{"formula": "Si8C7Ge", "sg": "F-43m", "case": "neutral Si-on-C antisite (site 1 of 2), 64-atom cell, from the pure elements", "xc": "LDA", "remark": "doubtful: it includes the strain energy of another functional's geometry", "formation energy [eV]": 1.79}
{"formula": "triclinic Pb6SSe4Te", "sg": "P1, #1", "case": "neutral S_Pb (next to 6 Se), 36-atom cell, chemical potentials of the pure elements", "xc": "LDA", "remark": "doubtful: it includes the strain energy of another functional's geometry", "formation energy [eV]": 2.56}
{"formula": "CsCl-type LiPb", "case": "neutral Li_Pb, Pb-rich limit, 32-atom supercell", "xc": "PBEsol", "formation energy [eV]": 0.61}
{"formula": "Ba2RhIr3Sn4", "sg": "P-4m2", "case": "neutral Sn vacancy (site 3 of 3), 30-atom cell, from the pure elements", "xc": "SevenNet-l3i5 (machine-learned potential)", "formation energy [eV]": 3.05}